Crystal	Space group	System	Theory	Remark	Result
α-quartz SiO2	P3221	substitutional carbon impurity at the oxygen site adjacent to a substitutional germanium impurity at the silicon site, charge 0, spin 1, about C1 symmetry, nucleus: C with 1 Si at 1.79 Å and 1 Ge at 1.85 Å, part of the defect and with the most spin	r²SCAN on HSE06 geometries	-	net spin on the atom (in its Voronoi cell) 1.725 electrons
C_Si defect 5.0 Å beneath the Ni/Si-terminated (010) surface of NiSi	-	cell edges b₀ < a₀ < c₀	rev-vdW-DF2	-	height of C above the clean surface's top atoms -5.06 Å; displacement of C from the lattice site 0.17 Å; distance from C to the nearest Ni 1.99 Å; Bader charge of C -0.69 e; largest displacement of a host atom 0.41 Å
amorphous HfO2 surface bearing 6.7 OH groups per nm²	-	HfCl4 adsorbed on a full inhibitor layer of bis(dimethylamino)dimethylsilane (bound by SiMe2(NMe2)2 + H* → SiC4H12N* + C2H7N; 1.7 per nm²), 1.19 nm² periodic slab model	transition-state theory on rev-vdW-DF2//r²SCAN+rVV10	not checked against measurements; one patch of a glass that a learned potential made; with estimated vibrations	Arrhenius activation energy of molecular desorption (250 °C) 1.80 eV; log10 of the rate constant of molecular desorption in s⁻¹ (150 °C) -2.9; log10 of the rate constant of molecular desorption in s⁻¹ (250 °C) 1.2; log10 of the rate constant of molecular desorption in s⁻¹ (350 °C) 4.0
tetragonal SnAuCu	I4/mmm	r2SCAN-relaxed structure	PBEsol + Boltzmann transport with a constant relaxation time	the same calculation in r2SCAN missed its lab check on Hall coefficients for a constant mean free path	ordinary weak-field Hall coefficient at 295 K (negative if electron-like) (field along a) -0.852 ×10⁻¹⁰ m³/C; ordinary weak-field Hall coefficient at 295 K (negative if electron-like) (field along c) -0.527 ×10⁻¹⁰ m³/C; ordinary weak-field Hall coefficient at 295 K (negative if electron-like) (averaged over directions) -0.744 ×10⁻¹⁰ m³/C
GaAs	-	substitutional tellurium impurity at the arsenic site, 1×10²⁰ cm⁻³ of defects in the +1 charge state, neglecting phonon-carrier scattering	HSE06 (partly with r²SCAN force constants) + T-matrix and Boltzmann transport	the same calculation in r2SCAN missed its lab check on dopants that give free carriers	mean phonon-defect scattering rate from the mass change alone (0.5 THz) 0.0061 ns⁻¹; mean phonon-defect scattering rate from the mass change alone (1 THz) 0.13 ns⁻¹; mean phonon-defect scattering rate from the mass change alone (1.5 THz) 1.1 ns⁻¹; mean phonon-defect scattering rate from the mass change alone (2 THz) 9.8 ns⁻¹; mean phonon-defect scattering rate from the mass change alone (3 THz) 6.5 ns⁻¹; mean phonon-defect scattering rate from the mass change alone (4 THz) 3.1 ns⁻¹
the reaction MoCp(CO)2(NO)* → Mo(cyclo[CCHCHCHCH])(CO)2(NO)* + H* on Mo(110)	-	-	optB88-vdW//rev-vdW-DF2	the same calculation in rev-vdW-DF2 missed its lab check; it probably has a faster way to split	activation barrier from the adsorbed reactant 2.04 eV; energy of the transition state relative to the gas-phase reactant -3.92 eV
B on Si's site with added H near the interface of amorphous SiO2 on amorphous InGaZnO4 (model 2)	-	3.0 Å into the amorphous SiO2 from interface 1	r²SCAN	one site in one model; not checked against measurements	binding energy (positive if bound) relative to a free H atom (charge 0 before and after) 5.42 eV; binding energy (positive if bound) relative to a free H atom (Fermi level at the VBM of amorphous InGaZnO4) 5.42 eV
a-InZnO (In:Zn = 5:1)	-	In atom (with a share of the trapped electrons; neighbours O at 2.12, 2.16 and 2.19 Å; nearest metal Zn at 2.78 Å; 2.99 Å from the defect) at interstitial H (charge -1; as a hydroxyl; nearest metals Zn at 2.5 Å, In at 2.6 Å, In at 2.8 Å, In at 2.9 Å and In at 2.9 Å)	r²SCAN	such values missed their lab check, which had only other elements; a learned potential made the glass; it may ionize in a larger cell; metals trap two of the electrons, and in HSE06 such forms are almost never as stable as charge +1; includes a lasting rearrangement of the glass	quadrupole coupling C_Q of ¹¹⁵In -254 MHz; field-gradient asymmetry η 0.13